Computed values

formula  symmetry  functional  result
AuKSe2O8  P-1, triclinic  WC  theoretical band gap 2.14 eV
CsCdTlCl6 (cesium cadmium thallium chloride)  P312, trigonal  MACE-MPA-0 (machine-learned potential)  Voigt–Reuss–Hill shear modulus 4.18 GPa; Hill Young's modulus EH 10.70 GPa; elastic modulus C11 24.04 GPa; elastic modulus C12 11.95 GPa; elastic modulus C13 3.95 GPa; elastic modulus C33 6.14 GPa
CsK2OCl  P4/mbm  SevenNet-l3i5 (machine-learned potential)  elastic modulus C44 6.80 GPa; Poisson's ratio from the Hill-averaged bulk and shear moduli 0.237; longitudinal wave velocity of the polycrystalline aggregate 3.233 km/s; vt (polycrystal) 1.897 km/s; elastic Debye temperature θD 197.9 K
Hg2Mg2S2SeTe  Cm, monoclinic  DFT-HSE06  effective mass of electrons 0.15 mₑ